Within DFT-PBEsol, the (010) surface of Sc5PS4 [Immm] (10.3 Å film) is found to have a WF of 2.97 eV.

Within DFT-HSE06, the (110) surface of Hf4IrAu [P4/mmm] (4.6 Å film) is found to have a WF of 4.02 eV.

Within r2SCAN+D3(BJ)-ATM, Sc$_4$AsS$_3$(100) surface [I4/mmm] (slab thickness = 5.2 Å) is found to have a WF of 3.20 eV.

Within DFT (LDA), Ti$_4$FePd$_3$(110) surface [P4/mmm] (slab thickness = 4.0 Å) is found to have a WF of 3.94 eV.

MgY$_2$Sc(110) surface [P4/mmm] (slab thickness = 5.0 Å) was studied in optPBE-vdW, where its WF equals 3.11 eV.

Within DFT-HSE06, Sr$_2$NiCuP$_2$(11$\bar{2}$0) surface [P$\bar{6}$m2] (slab thickness = 5.9 Å) (remark: doubtful) is found to have a WF of 3.17 eV.

Within DFT-r2SCAN, Ti$_2$Al(010) surface [Pnma] (slab thickness = 9.0 Å) is found to have a WF of 4.41 eV.

AgCu$_2$Al$_4$(100) surface [I4mm] (slab thickness = 4.1 Å) was studied in DFT-HSE06 (remark: doubtful: the cell's symmetry or starting geometry may have kept it from a lower structure), where its WF equals 4.18 eV.

Within DFT-HSE06, the (10-11) surface of Ta3In2Se6 [R32] (10.1 Å film) is found to have a WF of 4.11 eV.

A film, in (11$\bar{2}$0) orientation, of MoRuGe (approximately 8 Å thick, indexed in the ordered unit cell, with Co on the outermost Ru sites) was studied in HSEsol, where its WF equals 4.64 eV.

Within BLYP, CaMgAu$_2$(11$\bar{2}$0) surface [R$\bar{3}$m] (slab thickness = 11.6 Å) is found to have a WF of 2.73 eV.

Within vdW-DF-C09, a film, in (100) orientation, of RuCoNiAl (thickness ≈ 7 Å) is found to have a WF of 4.49 eV.

Hf$_6$Fe$_5$Ni(001) surface [Immm] (slab thickness = 13.2 Å) was studied in DFT-r2SCAN, where its WF equals 4.31 eV.

Within DFT-r2SCAN, the (001) surface of SrYO [C2/m] (7.8 Å film) is found to have a WF of 2.51 eV.

Within SG4, the (110) surface of Mg4Pd5Au [P4/mmm] (9.1 Å film) is found to have a WF of 4.16 eV.

Within r2SCAN+SOC, a neutral selenium vacancy (Vac$_{Se}$) (site 3 of 3) in a sheet of V$_2$Se$_3$ (30-atom simulation cell) is found to have a WF of 5.01 eV.

Bromine at the tellurium position (Br$_{Te}$) (next to 3 Hf) in a sheet of Hf$_2$TiSe$_2$Te$_4$ (1/12 substitution) was studied in DFT-PBEsol (remark: doubtful), where its WF equals 4.79 eV.

Pt$_4$Ni$_5$(100) surface [I4/mmm] (slab thickness = 7.8 Å) was studied in HSEsol (remark: doubtful: the cells may be in different spin or electronic states, so their differences needn't come from the stated change), where its WF equals 4.51 eV.

A film, in (11$\bar{2}$0) orientation, of LaAuCu$_2$ (approximately 9 Å thick, indexed in the ordered unit cell, with Pt on the outermost Au sites) was studied in EV93, where its WF equals 3.08 eV.

Within r2SCAN+SOC, Sc$_5$RhGa$_4$(110) surface [P4/mmm] (slab thickness = 7.0 Å) is found to have a WF of 3.98 eV.

A free-standing 2D crystal of ZrSeTe was studied in DFT (LDA) (remark: doubtful), where its WF equals 5.24 eV.

VPd$_5$Au$_2$(100) surface [I4/mmm] (slab thickness = 7.9 Å) was studied in DFT-PBEsol, where its WF equals 5.08 eV.

CoNi$_4$Al$_5$(100) surface [C2/m] (slab thickness = 11.7 Å) was studied in DFT-PBEsol, where its WF equals 4.40 eV.

Within DFT-r2SCAN, NbRuGe(11$\bar{2}$0) surface [P$\bar{6}$m2] (slab thickness = 10.6 Å) is found to have a WF of 4.44 eV.

Within vdW-DF2, NbW$_2$Mo$_3$(010) surface [Cmmm] (slab thickness = 19.0 Å) is found to have a WF of 3.62 eV.

La$_2$CoNiO$_6$(11$\bar{2}$0) surface [R$\bar{3}$] (slab thickness = 10.9 Å) was studied in DFT-PBEsol (remark: doubtful), where its WF equals 5.23 eV.

ScTiIr(100) surface [Pnma] (slab thickness = 9.7 Å) was studied in HSE12s, where its WF equals 2.92 eV.

Within OFR2, a film, in (110) orientation, of RhZn (approximately 10 Å thick, with Au on the outermost Rh sites) is found to have a WF of 4.85 eV.

Within DFT-PBEsol, La$_3$RhPt$_2$In$_3$(10$\bar{1}$0) surface [P$\bar{6}$2m] (slab thickness = 19.9 Å) is found to have a WF of 3.07 eV.

Sr$_2$AgGa(010) surface [Amm2] (slab thickness = 9.1 Å) was studied in HISS, where its WF equals 2.82 eV.

The (100) surface of AgPSe [Pnma] (12.3 Å film) was studied in MS-PBEl, where its WF equals 4.34 eV.

Within DFT-PBEsol, Fe$_2$Co$_2$PtNi(10$\bar{1}$0) surface [P$\bar{3}$m1] (slab thickness = 3.5 Å) is found to have a WF of 4.29 eV.